Simulation summary

1. amorphous InGaZnO4 of low density (4.75 g/cm³), O atom (bonded to 3 In and 1 Zn; to 2 In and 1 Zn without the defect; 3.44 Å from the defect) at interstitial H (charge +1; as a hydroxyl; nearest metals In at 2.6 Å, In at 2.6 Å, Ga at 2.8 Å, Zn at 3.4 Å and In at 3.5 Å): HSE06 on r²SCAN geometries (remark: such values missed their lab check; a learned potential made the glass; the sign means little, as η is near 1) NQCC C_Q for ¹⁷O 2.57 MHz
2. amorphous mixed oxide of indium, gallium and zinc in the atomic proportions 4:2:3, O atom (bonded to 1 In and 3 Zn; 3.33 Å from the defect) at interstitial H (charge -1; as a hydroxyl; nearest metals Zn at 2.3 Å, Zn at 2.5 Å, Zn at 2.7 Å, In at 2.7 Å and In at 2.8 Å): r2SCAN (remark: such values missed their lab check; a learned potential made the glass; it may ionize in a larger cell; metals trap two of the electrons, and in HSE06 such forms are almost never as stable as charge +1; the sign means little, as η is near 1) NQCC C_Q for ¹⁷O 2.82 MHz, η (EFG) 0.91
3. amorphous In-Zn oxide (In:Zn = 1:3), O atom (bonded to 1 In and 3 Zn; 3.68 Å from the defect) at interstitial H (charge -1; as H on metal; nearest metals Zn at 1.7 Å, Zn at 1.7 Å, Zn at 2.6 Å, In at 3.0 Å and Zn at 3.1 Å): HSE06 on r²SCAN geometries (remark: such values missed their lab check; a learned potential made the glass; usually not the lowest form at this charge; includes a lasting rearrangement of the glass) NQCC C_Q for ¹⁷O 2.84 MHz
4. amorphous mixed oxide of indium, gallium and zinc in the atomic proportions 3:1:1, O atom (bonded to 2 In and 1 Zn at 1.95 to 2.07 Å), non-defective cell, melt-quench realization 4: r2SCAN (remark: such values missed their lab check; a learned potential made the glass) NQCC C_Q for ¹⁷O 4.61 MHz, η (EFG) 0.22